Q: What does PBEsol on HSE06 geometries give for a Sc_Hf-Y_Hf pair in baddeleyite-type HfO2 (charge -1, spin 1/2, about C1 symmetry) (remark: this charge is never the stable one)?
A: The total spin population on the Hf atoms is -0.04 electrons, the total spin population on the O atoms is 1.05 electrons, the total spin population on the Sc atoms is -0.01 electrons and the total spin population on the Y atoms is 0.00 electrons.